DFT results

Y3Au2Zn (P4/mmm, tetragonal) by DFT-PBEsol -> E_f -0.7 eV atom⁻¹
MgCdSe2 (I-42d) by BEEF-vdW -> E_f -1.0 eV atom⁻¹
Sb2S5 (C2/c, monoclinic) by DFT (LDA) -> E_f 0.0 eV atom⁻¹
Cu2ZnTiS2Se2 (Fmm2, orthorhombic) by DFT-PBEsol -> E_f -0.7 eV atom⁻¹
Ac3O4Br (P4/mmm) by DFT-PBEsol -> E_f -3.2 eV atom⁻¹
V2GaC (R3m, rhombohedral) by DFT-HSE06 -> E_f -0.6 eV atom⁻¹
LiSiNO (Pmmn) by DFT (LDA) (remark: doubtful: it includes the strain energy of another functional's geometry) -> E_f -2.0 eV atom⁻¹
SrPdGa (P-6m2, hexagonal) by SevenNet-l3i5 (machine-learned potential) -> E_f -0.7 eV atom⁻¹
Cu2CrInO4 (C2/m, monoclinic) by DFT-PBEsol (remark: not the ground state) -> E_f -1.2 eV atom⁻¹
RhTaO4 (I41md) by DFT (LDA) -> E_f -2.3 eV atom⁻¹
Cu4Ag4Ge (I4/mmm, tetragonal) by MS-B86bl -> E_f 0.1 eV atom⁻¹
MgCdZn2Se4 (R3m, rhombohedral) by optB88-vdW (remark: doubtful: it includes the strain energy of another functional's geometry) -> E_f -0.8 eV atom⁻¹